Simulation summary

When Zn$_2$Ni$_5$Sb (I4/mmm) is calculated with r2SCAN, the real part of the relative permittivity at 633 nm is -8.1 and the imaginary part of the dielectric function at 633 nm is 16.